## BaBe₂Si₂O₇ in #31, Ni substitutional on Be, Δμ at the growth limit of lowest defect ΔHf
r2SCAN with HSE06 band edges results
charge-state -4 formation energy (EF at the VB maximum): 27.05 eV

## m-zirconium oxide, Pb substitutional on Zr, Δμ at the growth limit of lowest defect ΔHf
r2SCAN with HSE06 band edges results
remark: further charges may be stable
charge-state 0 formation energy (EF at the VB maximum): 1.25 eV
charge-state -1 formation energy (EF at the VB maximum): 4.40 eV
charge-state -2 formation energy (EF at the VB maximum): 7.30 eV

## cinnabar-type mercuric telluride, I substitutional on Te
r2SCAN+rVV10 with HSE06 band edges results
remark: further charges may be stable
(1-/1+) CTL above the VBM: 0.93 eV
(1-/1+) CTL below the CBM: 0.03 eV

## Zr3Ti2Ga3 in P63/mcm, (10-11) surface, ending in half a plane of Zr over TiGa, ZrGa, TiGa and 2 Zr
r2SCAN results
local magnetic moment of the topmost Ti atoms: 1.17 μB

## bulk 2H-tungsten disulphide, Li interstitial migration, +1 charge state
RPA+ on HSE06's orbitals results
remark: The program warned of gap_may_close; this method missed its lab check
Em in the (0 0 1) plane: 0.57 eV

## Li₂PdO₂ in #71, F substitutional on O
r2SCAN with HSE06 band edges results
number of unpaired electrons in the +1 charge state: 0.00
number of unpaired electrons in the 0 charge state: 1
number of unpaired electrons in the -1 charge state: 0.00

## Ba₃In₂P₄ in #15
r2SCAN+rVV10 results
formation energy: -1.0 eV per atom

## L-Mg₂NF, vacant N site
r2SCAN with HSE06 band edges results
remark: further charges may be stable
number of unpaired electrons in the +3 charge state: 0.00
number of unpaired electrons in the +2 charge state: 1
number of unpaired electrons in the +1 charge state: 0.00

## (100)-oriented In₂Sn₃S₇ surface in #11, top layer S, then SnS, from the bulk band edges
HSE06 results
electron affinity (EA): 4.8 eV

## CuAl₃P₂Se₂ in #115, C substitutional on P
r2SCAN with HSE06 band edges results
(1-/0) CTL above the VBM: 0.18 eV
(1-/0) CTL below the CBM: 1.73 eV

## Mg₆CdZnO₈ in #123, vacant Mg site, Wyckoff position 1a (0, 0, 0)
r2SCAN with HSE06 band edges results
(1-/0) CTL above the VBM: 0.04 eV
(1-/0) CTL below the CBM: 2.92 eV
(2-/1-) CTL above the VBM: 0.17 eV
(2-/1-) CTL below the CBM: 2.79 eV

## Li₈N₂Te in #109, vanadium substitutional on Li, Wyckoff site 8b, x = 0, y = 0.15, z = 0.18
r2SCAN with HSE06 band edges results
emission FWHM at 300 K for hole capture in charge state +1: 0.53 eV

## Ag₂MgSnS₄ in #82, H at an interstitial site, Δμ at the growth limit of lowest defect ΔHf
r2SCAN with HSE06 band edges results
remark: further charges may be stable
defect formation enthalpy with the Fermi energy at midgap: 1.16 eV

## Ni5O6 in C2/m
r2SCAN+U results
calculated energy gap: 0.3 eV

## gallium trifluoride (GaF₃) in #167, Zn substitutional on Ga, Δμ at the growth limit of lowest defect ΔHf
r2SCAN with HSE06 band edges results
remark: further charges may be stable
charge-state 0 formation energy (EF at the VB maximum): 0.62 eV
charge-state -1 formation energy (EF at the VB maximum): 4.31 eV

## (101̄2)-oriented Mg₂CdO₃ surface in #164, top layer Mg₂CdO₃, then Mg₂CdO₃, from the bulk band edges
HSE06 results
electron affinity (EA): 2.2 eV

## hafnium dioxide (HfO₂) in #29, vacant Hf site
r2SCAN with HSE06 band edges results
(0/1+) CTL above the VBM: 1.22 eV
(0/1+) CTL below the CBM: 4.87 eV
(1-/0) CTL above the VBM: 1.33 eV
(1-/0) CTL below the CBM: 4.75 eV
(4-/3-) CTL above the VBM: 1.98 eV
(4-/3-) CTL below the CBM: 4.10 eV

## InAl₃As₄ in #215, C substitutional on As, Δμ at the growth limit of lowest defect ΔHf
r2SCAN with HSE06 band edges results
defect formation enthalpy with the Fermi energy at midgap: 1.31 eV

## LiGe2N3 in Cmc21, (010) surface, ending in LiGe2N2 over N, from the bulk band edges
HSE06 results
electron affinity (EA): 2.4 eV

## (010)-oriented TcSbO₂F₈ surface in #14, top layer O (out of SbOF₂), then F, Tc, half a layer of O₂F₂, 2 F, 2 F, SbF₂ (out of SbOF₂) and SbOF₂
r2SCAN+rVV10 results
change in distance of the outermost O atoms from the slab midplane on relaxation: -0.54 angstrom

## CdS0.886Se0.114 in P63mc, random alloy
r2SCAN+rVV10 results
energy of mixing: 1.6 meV atom⁻¹
interaction parameter Ω: 0.032 eV per shared site
ρ: 4.90 g/cm^3
relative volume deviation from Vegard's law: 0.0 %

## platinum(IV) sulfide (PtS₂) in #166
r2SCAN+rVV10 results
exfoliation energy: 20.7 meV/Å²
per-atom exfoliation energy: 75 meV atom⁻¹
E_exf (lower-energy stacking): 21.8 meV/Å²

## ScTiSbO₆ in #163, Al substitutional on Ti
r2SCAN with HSE06 band edges results
remark: further charges may be stable
(1-/0) CTL above the VBM: 1.17 eV
(1-/0) CTL below the CBM: 3.27 eV

## BT2 (BaTi₂O₅) in #5, (100) surface plane, top layer O, then TiO, from the bulk band edges
HSE06 results
ionization energy: 6.8 eV

## La₄Si₂O₇S₃ in #141, vanadium substitutional on La, 16h site at (0, 0.01, 0.34)
r2SCAN with HSE06 band edges results
remark: further charges may be stable
full width at half maximum of the emission band at 300 K for electron capture at charge 0: 0.52 eV

## (001)-oriented Mg₆Ge₂Si surface in #71, top layer half a layer of Mg₂Si, then Mg₂Ge, from the bulk band edges
r2SCAN results
electron affinity (EA): 3.4 eV

## Cu₂CdGeTe₃S in #8, vacant Cd site, Δμ at the growth limit of lowest defect ΔHf
r2SCAN+rVV10 with HSE06 band edges results
defect formation enthalpy with the Fermi energy at midgap: 0.59 eV

## (100)-oriented V₅S₄ surface in #87, top layer S, then V
r2SCAN results
local magnetic moment of the topmost V atoms: 1.97 μB

## (100)-oriented CaRhBN surface in #129, top layer CaRhBN, then CaRhBN
r2SCAN results
E_vac − EF: 3.7 eV

## (001)-oriented LaPS surface in #62, top layer S, then S and La, from the bulk band edges
r2SCAN results
ionization energy: 5.1 eV

## Cd₂Sn₂SbP₃ in #5, C substitutional on P, Wyckoff site 2b, x = 0, y = 0.77, z = 0.5
DD-RSH-CAM results
(1-/0) CTL above the VBM: 0.03 eV
(1-/0) CTL below the CBM: 0.76 eV

## LiTaO3 in Pnma, interstitial O
r2SCAN with HSE06 band edges results
remark: further charges may be stable
zero-phonon line for electron capture in charge state -1: 2.15 eV
lattice reorganization energy λ (e⁻ capture, initial q = -1): 1.54 eV
mean phonon energy Eph for capture of an electron by the -1 charge state: 69 meV
Huang–Rhys factor (lower bound) for electron capture in the -1 charge state: 22.1
classical NMP barrier (e⁻ capture, initial charge state -1): 0.06 eV